We ran r2SCAN on K2CdO2 (Pbcn) and found that its principal EFG component V<sub>zz</sub> at the O site is -5.07 ×10²¹ V/m², its oxygen electric field gradient (EFG) asymmetry parameter is 0.76, its O quadrupolar coupling magnitude is 3.14 MHz and its frequency of the uppermost O NQR line is 0.864 MHz.
When tetragonal InIr<sub>2</sub>NiB (P4/mmm) is calculated with r2SCAN, the Ni 3d PDOS per atom integrated over occupied states is 8.9, the barycentre of the filled part of the Ni 3d band referenced to the Fermi energy is -1.84 eV, the Ir 5d PDOS per atom integrated over occupied states is 8.0, the barycentre of the filled part of the Ir 5d band referenced to the Fermi energy is -3.25 eV, the In 5s PDOS per atom integrated over occupied states is 1.1 and the barycentre of the filled part of the In 5s band referenced to the Fermi energy is -7.10 eV.
When tetragonal Ga<sub>2</sub>InAg<sub>9</sub> (P4/mmm) is calculated with r2SCAN, the stiffness coefficient c<sub>11</sub> is 104 GPa, the stiffness coefficient c<sub>12</sub> is 93.4 GPa, the stiffness coefficient c<sub>13</sub> is 88.3 GPa, the stiffness coefficient c<sub>33</sub> is 105 GPa, the stiffness coefficient c<sub>44</sub> is 38.2 GPa and the stiffness coefficient c<sub>66</sub> is 43.3 GPa.
When Ba2TiTaS6 (R-3m) is calculated with r2SCAN, the m<sub>e</sub>* is 0.55 m_0.
When orthorhombic GaRuNi<sub>6</sub> (Fmmm) is calculated with r2SCAN, the ε<sub>2</sub> at 3 eV excluding the intraband (Drude) term is 13 and the ε<sub>2</sub> at 5 eV excluding the intraband (Drude) term is 5.8.
When MgIr4Zn2Sn (P4/mmm) is calculated with r2SCAN, the ε<sub>2</sub> at 3 eV excluding the intraband (Drude) term is 12 and the ε<sub>2</sub> at 5 eV excluding the intraband (Drude) term is 6.6.
When rhombohedral Np<sub>3</sub>BiNa<sub>4</sub>S<sub>8</sub> (R-3m) is calculated with r2SCAN, the site-projected magnetic moment of Np is 3.67 μ_B.
When orthorhombic AlAu<sub>3</sub>Ba<sub>4</sub> (Pmm2) is calculated with r2SCAN, the minimum gold–aluminum bond distance d<sub>min</sub> is 2.70 angstrom, the nearest-neighbour spacing d(Au–Au) is 3.02 angstrom, the minimum barium–gold bond distance d<sub>min</sub> is 3.34 angstrom and the minimum barium–aluminum bond distance d<sub>min</sub> is 3.38 angstrom.
We ran r2SCAN on hexagonal Cu<sub>9</sub>Mg<sub>2</sub>Yb (P6<sub>3</sub>/mmc) and found that its V/N is 14 Å3/atom.
We ran r2SCAN+U on monoclinic CoCdTl<sub>2</sub>F<sub>6</sub> (P2/m) and found that its V/N is 16 Å3/atom.
When tetragonal Zr<sub>5</sub>Te<sub>4</sub> (I4/m) is calculated with r2SCAN, the reflectance at 450 nm is 37 %, the reflectance at 550 nm is 41 %, the reflectance at 633 nm is 48 % and the reflectance at 650 nm is 48 %.
We ran r2SCAN on 99Ru Mössbauer spectroscopy of tetragonal GaRuMg<sub>2</sub>Ba (P4/mmm) and found that its isomeric shift of ruthenium referred to Ru metal is -0.34 mm/s, its Ru Mössbauer quadrupole coupling constant e²qQ is -0.30 mm/s, its principal EFG component V<sub>zz</sub> at the Ru site is -3.93 ×10²¹ V/m² and its ruthenium electric field gradient (EFG) asymmetry parameter is 0.00.
We ran r2SCAN+U+rVV10 on monoclinic CrCuTlCl<sub>6</sub> (C2) and found that its net spin moment is 0.0 Bohr magnetons per atom.
We ran r2SCAN on La4AgGaO (Cmcm) and found that its Q<sub>LSP</sub> (−ε′/ε″) at 633 nm is 0.13, its solar absorptance of an opaque sample is 44 %, its visible transmittance T<sub>vis</sub> at a film thickness of 10 nm is 30 %, its width of the photon-energy range with hyperbolic dispersion is 0.00 eV and its mean imaginary dielectric constant ε₂ due to interband transitions at wavelengths of 800 to 2500 nm is 38.
When tetragonal AlZnYCa (P4mm) is calculated with r2SCAN, the rigidity modulus is 33.2 GPa, the E-modulus is 81.2 GPa, the ν is 0.22, the volumetric mass density is 3.82 g/cm^3, the bulk modulus is 49.2 GPa and the elastic anisotropy index Aᵁ is 1.3.
When hexagonal Sn<sub>2</sub>Ni<sub>4</sub>CaSr (P-6m2) is calculated with r2SCAN, the average QTAIM charge of Sr is 1.37 e, the average QTAIM charge of Ca is 1.40 e, the average QTAIM charge of Ni is -0.57 e and the average QTAIM charge of Sn is -0.25 e.
When monoclinic Ce<sub>3</sub>ONS<sub>2</sub> (C2/m) is calculated with r2SCAN, the minimum cerium–nitrogen bond distance d<sub>min</sub> is 2.20 angstrom, the minimum cerium–oxygen bond distance d<sub>min</sub> is 2.37 angstrom and the minimum cerium–sulfur bond distance d<sub>min</sub> is 2.88 angstrom.
When tetragonal CoFe<sub>6</sub> (I4/mmm) is calculated with r2SCAN, the stiffness coefficient c<sub>11</sub> is 250 GPa, the stiffness coefficient c<sub>12</sub> is 159 GPa, the stiffness coefficient c<sub>13</sub> is 151 GPa, the stiffness coefficient c<sub>33</sub> is 230 GPa, the stiffness coefficient c<sub>44</sub> is 112 GPa and the stiffness coefficient c<sub>66</sub> is 113 GPa.
We ran r2SCAN+U on orthorhombic Mn<sub>2</sub>OF<sub>3</sub> (Cmcm) and found that its energy above the hull (EAH) is 50 meV atom⁻¹ and its volumetric mass density is 4.20 g/cm^3.
When C18H12BrNO3 (P1) is calculated with r2SCAN+rVV10, the hole eff. mass (11° from [01−1]) is 12 m_0 and the hole eff. mass (15° from [011]) is 20 m_0.
When monoclinic Rh<sub>4</sub>Mg<sub>7</sub>La<sub>3</sub> (C2/m) is calculated with r2SCAN, the Bader volume averaged over La sites is 24.2 Å3, the Bader volume averaged over Mg sites is 9.0 Å3 and the Bader volume averaged over Rh sites is 42.0 Å3.
When tetragonal InRu<sub>5</sub>Y<sub>2</sub>Si<sub>2</sub> (P4/mbm) is calculated with r2SCAN, the Y 4d partial density of states at the Fermi level per eV per Y atom is 0.26, the Ru 4d partial density of states at the Fermi level per eV per Ru atom is 0.77, the In 5s partial density of states at the Fermi level per eV per In atom is 0.012, the In 5p partial density of states at the Fermi level per eV per In atom is 0.22 and the Si 3p partial density of states at the Fermi level per eV per Si atom is 0.12.
When rhombohedral AuF<sub>3</sub> (R-3c) is calculated with r2SCAN, the net spin moment is 0.0 Bohr magnetons per atom.
We ran r2SCAN on rhombohedral AuPd<sub>3</sub>Sr<sub>2</sub> (R-3m) (remark: metallic, and in good metals electrons carry most of the heat) and found that its K/G is 2.54, its longitudinal sound velocity is 3.85 km s⁻¹, its transverse acoustic velocity is 1.96 km s⁻¹, its mean sound speed is 2.20 km s⁻¹, its Debye temp. is 238 K and its κ<sub>min</sub> is 0.57 W/mK.